Computed values

According to PBEsol ΔSCF on r2SCAN+rVV10 geometries, a surface Cu atom (bonded to 9 Cu, and to Si of the adsorbate; level with the adsorbate-free surface's top heavy atom; one of 3 alike) beside reacted SiBr4 (split into Br3Si (on Cu) and Br (on Cu)) on clean Cu(111) surface (adsorbed at an areal density of 1.14/nm²) (remark: its lab check passed, but had no case like this; other products may be lower) has a core-level Cu 2p3/2 binding energy (from the Fermi level, calibrated to one measured line) of 932.94 eV and a core-level Cu 2p3/2 binding-energy shift (relative to the substrate's own line) of 0.13 eV.